{"formula": "AlN(0001) with 0.75 ML NH2 + 0.25 ML NH3 on the surface Al atoms", "case": "reaction Ru(C6H6)(chd) → Ru(C6H6)* + chd (Ru(C6H6)(chd) = (benzene)(1,3-cyclohexadiene)ruthenium), 1.00 nm² cell", "xc": "r2SCAN+rVV10", "remark": "the polar slab has an unscreened field", "product-state length of the newly formed Ru–N bond [angstrom]": 2.21}
{"formula": "amorphous Si3N4 with 4.3 F and 4.3 NH per nm²", "case": "reaction Ru(tmm)(CO)3 → Ru(tmm)(CO)2* + CO (Ru(tmm)(CO)3 = tricarbonyl(trimethylenemethane)ruthenium), 1.16 nm² cell", "xc": "r2SCAN+rVV10", "remark": "its edge-sharing tetrahedra may be unusually reactive; one patch of a glass that a learned potential made; the slab has a lower form", "product-state length of the newly formed Ru–N bond [angstrom]": 2.38}